Calculated properties

NiIr7 in Fm-3m was studied in r2SCAN+rVV10, where its density of states within about 0.2 eV of the Fermi level equals 0.791 states/eV per atom, its spin polarisation near the Fermi level equals -9.22 % and its largest spin moment on one atom equals 1.115 μB.
Within DFT (r2SCAN), CaC6 in R-3m is found to have a density of states within about 0.2 eV of the Fermi level of 0.192 states/eV per atom.
Within rSCAN, Ti3Sn in Pm-3m (+1% strain along [111], no Poisson relaxation) is found to have a density of states within about 0.2 eV of the Fermi level of 1.245 states/eV per atom.
Within DFT (r2SCAN), Ni2GaAl in P63/mmc is found to have a density of states within about 0.2 eV of the Fermi level of 0.429 states/eV per atom and an energy relative to the Fm-3m structure of 51.34 meV/atom.
CuGePS in R3m (at the lattice parameters of CuGePSe) was studied in DFT (PBEsol), where its density of states within about 0.2 eV of the Fermi level equals 0.107 states/eV per atom.
Ga3AlP2Sb2 in P3m1 was studied in DFT (r2SCAN), where its density of states within about 0.2 eV of the Fermi level equals 0.024 states/eV per atom.
gamma''-NbNi3 (uniaxial strain ε = +1% along [110]) was studied in hybrid DFT (HSE06), where its density of states within about 0.2 eV of the Fermi level equals 0.277 states/eV per atom, its mean Fermi velocity equals 5.987 10⁵ m/s, its energy relative to the unstrained cell equals 1.001 meV/atom and its uniaxial stress, positive in tension equals 2.617 GPa.
PtSnTe3S in P3m1 (uniaxial strain ε = -0.5% along [11-20]) was studied in r2SCAN+D3(BJ), where its density of states within about 0.2 eV of the Fermi level equals 0.338 states/eV per atom, its energy relative to the unstrained cell equals 0.088 meV/atom and its uniaxial stress, positive in tension equals -0.268 GPa.